Calculated properties

1. Sb$_2$Se$_3$ [Pnma], neutral selenium vacancy defect (Vac$_\text{Se}$) (2-fold site), Sb-rich limit, 40-atom supercell: PBE+D3 (remark: doubtful: it includes the strain energy of another functional's geometry) ΔE$_f$ 1.01 eV
2. PbSnTa$_6$ [Pm$\bar{3}$], neutral tantalum on the tin site (Ta$_\text{Sn}$), 32-atom cell, μ$_i$ = μ$_i$(pure element): LAK (remark: doubtful: it includes the strain energy of another functional's geometry) ΔE$_f$ -0.62 eV
3. vacancy-ordered double perovskite Rb2PtCl6 [Fm-3m], neutral Cl vacancy, 36-atom cell, from the pure elements: PBE ΔE$_f$ 1.62 eV
4. ordered Ga$_{0.5}$Al$_{0.5}$Sb [P3m1], neutral gallium vacancy defect (Vac$_\text{Ga}$) (site 2 of 3), 36-atom cell, μ$_i$ = μ$_i$(pure element): PBEsol (remark: doubtful) ΔE$_f$ 2.04 eV
5. ordered Sc$_{0.75}$Al$_{0.25}$N [Cmmm], neutral aluminum vacancy defect (Vac$_\text{Al}$), 32-atom cell, μ$_i$ = μ$_i$(pure element): r2SCAN (remark: doubtful) ΔE$_f$ 8.03 eV
6. CN$_2$Zr$_3$ [P$\bar{3}$m1], neutral hydrogen in an interstitial position (H$_\text{i}$), 24-atom cell, μ$_i$ = μ$_i$(pure element): PBEsol ΔE$_f$ 1.13 eV
7. ordered Mg$_{0.4}$Zn$_{0.6}$O [R3m], neutral magnesium self-interstitial (Mg$_\text{i}$), 30-atom cell, μ$_i$ = μ$_i$(pure element): r2SCAN ΔE$_f$ 0.83 eV
8. Al$_4$Ni$_3$Pt [P4/mmm], neutral aluminum on the platinum site (Al$_\text{Pt}$), 32-atom cell, μ$_i$ = μ$_i$(pure element): PET-OMat-S (machine-learned potential) ΔE$_f$ 1.79 eV